Calculated properties

According to DFT (PBEsol), V2Au (C2/m, No. 12) has a lowest ω_opt(Γ) (< 0 if imaginary) of 97.07 cm-1.
According to rev-vdW-DF2, AsN9 (R-3, No. 148) (lattice fixed to that of SbN9) has a hole effective mass mh* harmonically averaged over directions of 2.301 m_0.
At the r2SCAN meta-GGA level, K2AgAuS2 (P-6m2, No. 187) shows a density of 4.989 g cm⁻³, an average distance from each atom to its closest neighbor of 2.792 angstrom, a unit-cell parameter a of 4.324 angstrom, a unit cell dimension c of 9.191 angstrom and an average of the 3 shortest interatomic distances from the S site of 2.496 angstrom.
At the WC level, Ca2AlNbO6 (Fm-3m, No. 225) (remark: doubtful: it includes the strain energy of another functional's geometry) shows a ΔHf of -3.13 eV/atom.
According to r2SCAN meta-GGA, In3Ga3N3PAs2 (P1) (at 4.5 GPa) has a unit-cell parameter a of 6.181 angstrom, a b-axis lattice constant of 6.312 angstrom, a unit cell dimension c of 6.316 angstrom, a density of 6.038 g cm⁻³, an average distance from each atom to its closest neighbor of 2.142 angstrom and a minimum first-shell distance around N of 1.933 angstrom.
According to DFT-LDA, Ag2TlNbO4 (I-42m, No. 121) has a V/N of 15.4 Å^3/atom.
According to r2SCAN meta-GGA, InGa4AlAs6 (Pmm2, No. 25) (lattice fixed to that of InGa4AlP6) has an E_onset (α = 10 μm⁻¹) of 2.660 eV, a reflectance (589 nm) of 32.56 %, an index of refraction at 589 nm of 3.656, an optical constant k at λ = 589 nm of 0.086, an index of refraction at 193 nm of 1.817 and an optical constant k at λ = 193 nm of 2.844.
At the WC level, Cs2AuBi (Cmcm, No. 63) shows a ΔHf of -0.49 eV/atom.
According to r2SCAN meta-GGA, V4InAlC2 (P-6m2, No. 187) has a unit-cell parameter a of 2.951 angstrom, a unit cell dimension c of 13.33 angstrom, a density of 6.107 g cm⁻³ and an average distance from each atom to its closest neighbor of 2.219 angstrom.
At the DFT (PBEsol) level, USiS (P4/nmm, No. 129) shows a K0 of 115 GPa.
According to HISS, LaAu4In3 (P4/mmm, No. 123) has a DOS near EF (about ±0.2 eV) of 0.389 states/eV per atom.
According to r2SCAN meta-GGA, Co3Pt2Cu (C2/m, No. 12) has a magnetic moment per atom of 1.05 μB per atom.